{"compound": "gaseous Mo(NtBu)H2", "system": "name: (tert-butylimido)dihydridomolybdenum", "method": "ωB97M-V//ωB97X-D3(BJ)", "Mo 4d share of the orbital emptied by vertical ionization [%]": 69, "Mo 5s share of the orbital emptied by vertical ionization [%]": 22, "root-mean-square radius of the orbital emptied by vertical ionization [Å]": 1.4}
{"compound": "hydrogen-passivated silicon (110) surface", "system": "reaction BH3(g) + H* → BH2* + H2(g) (exchange with a surface group; the two bonds swap partners) at a surface Si atom, 1.25 nm² supercell", "method": "ωB97M-V//r2SCAN+rVV10 with a CCSD(T) cluster correction", "remark": "not checked against measurements", "adsorption energy before reaction (negative if bound) [eV]": -0.56, "reaction energy (from the separated reactants to the separated products) [eV]": 0.18, "reaction energy (from the separated reactants to the adsorbed products, before desorption) [eV]": 0.13, "desorption energy of the gaseous product [eV]": 0.05}
{"compound": "beta-silicon nitride", "system": "P–P complex (P_Si–P_Si), charge +1, spin 1/2, about C1 symmetry, nucleus: Si with 4 N at 1.72 to 1.73 Å, 2.89 Å from the atom with the most spin", "method": "PBEsol on HSE06 geometries", "remark": "this charge is never the stable one", "net spin on the atom (in its Voronoi cell) [electrons]": 0.034}
{"compound": "a-HfO2 (6.7 OH/nm²)", "system": "reaction O-H* + HfCp2Me2 → O-Hf(C5H5)2Me* + CH4 (HfCp2Me2 = bis(cyclopentadienyl)dimethylhafnium) at a full inhibitor layer of trimethoxy(propyl)silane (bound by Si(nPr)(OMe)3 + H* → SiC5H13O2* + CH4O; 2.5 per nm²), surface cell area 1.19 nm²", "method": "r2SCAN+rVV10", "remark": "not checked against measurements; from a constrained structure, not a true saddle; one patch of a glass that a learned potential made", "transition-state energy (relative to the separated reactants) [eV]": 3.03, "activation barrier (from the adsorbed state) [eV]": 3.69, "shift of the transition-state energy by the inhibitor (inhibited less uninhibited surface, each at its best site) [eV]": 3.46}
{"compound": "amorphous InGaZnO4 of low density (4.75 g/cm³)", "system": "O atom (bonded to 1 In, 1 Ga and 1 Zn at 1.84 to 2.09 Å) (the higher in coupling of 2 such), defect-free, quenched sample 2", "method": "r2SCAN with semicore states", "remark": "such values missed their lab check; a learned potential made the glass", "quadrupole coupling C_Q of ¹⁷O [MHz]": 4.39}
{"compound": "the product complex of the gas-phase ligand exchange Rh(CH2CHCH2)3 + AlCl3 → Rh(CH2CHCH2)2Cl + Al(CH2CHCH2)Cl2", "system": "singlet", "method": "ωB97X-D3(BJ)", "entropy at 298 K and 1 bar relative to the separated reactants [J/(mol K)]": -160.5, "Rh-Cl distance (additional bond between the two reactants) [Å]": 2.51, "Rh-Cl Mayer bond order (additional bond between the two reactants)": 0.43, "total Hirshfeld charge on the first reactant's atoms [e]": 0.20}
{"compound": "an O vacancy holding two H in amorphous In-Ga-Zn oxide (In:Ga:Zn = 2:3:1)", "system": "mean over sites, Fermi level at the conduction band minimum, against ½O2 and ½H2", "method": "DD-PBE0", "remark": "a learned potential made the glass; not checked against measurements", "formation energy (charge +2) [eV]": 3.85, "formation energy (charge 0) [eV]": 3.99}
{"compound": "solid Co(C9H15O2)3 (C9H15O2 has SMILES CCCCC(C(C)=O)=C(C)[O-])", "system": "molecular crystal, SG P-1, 2 f.u./primitive cell", "method": "PBE0-D4//rev-vdW-DF2", "remark": "the same calculation in rev-vdW-DF2 missed its lab check on differences between like compounds; melting and decomposition are ignored; this method overstates metal-organics' vapor pressures, on average over tenfold; a very soft mode may overstate the entropy and pressure", "log10 of the vapor pressure in Pa (25 °C)": -6.7, "log10 of the vapor pressure in Pa (200 °C)": 3.8, "log10 of the vapor pressure in Pa (250 °C)": 5.5, "log10 of the vapor pressure in Pa (300 °C)": 6.9, "sublimation temperature at a vapor pressure of 1 Torr [K]": 432}